## WAs (P63mc), (10-10) face, 7.9 Å film
LDA results
workfunction: 4.70 eV

## Y4AgHg2In (R-3m), (11-20) face, 5.2 Å film
r2SCAN+rVV10 results
remark: doubtful: it includes the strain energy of another functional's geometry
γ_surf: 1.18 J/m2

## BeCd4Zn3Te8 (Pm), neutral zinc-on-cadmium antisite (site 2 of 4), 32-atom cell, from the pure elements
PBE results
remark: doubtful: it includes the strain energy of another functional's geometry
defect formation energy: -0.34 eV

## TiGe2O6 (C2), (001) face, 5.8 Å film
PBEsol results
average nearest-neighbor distance ⟨dNN⟩: 1.744 Å
vertical distance between the film's topmost and bottommost nuclei: 2.923 Å
minimum nearest-neighbour distance: 1.716 Å

## IrRh2 (P-3m1), silver-for-iridium substitution, under -1.6% of biaxial strain in the (0001) plane ({111} on the underlying cubic axes), 11.1% Ag
PBE results
lattice parameter a: 2.675 Å
lattice constant c: 6.740 Å
average nearest-neighbor distance at the 12-coordinate dopant site: 2.732 Å
relative change in volume per atom: 0.352 %

## Ta2Nb3WC6 (C2/m), (100) face, 14.1 Å film
r2SCAN results
remark: doubtful: it includes the strain energy of another functional's geometry
γ_surf: 3.07 J/m2

## HfSnO4 (P2/c)
MACE-MPA-0+D3(BJ) (machine-learned potential) results
ω_max(Γ) of the simulation cell: 723.9 1/cm

## MgZnHf4N6I2 (I4/mmm)
r2SCAN+SOC results
remark: doubtful: it includes the strain energy of another functional's geometry
mixing enthalpy with respect to P4/mmm MgHf2N3I and P4/mmm ZnHf2N3I: -0.318 meV atom⁻¹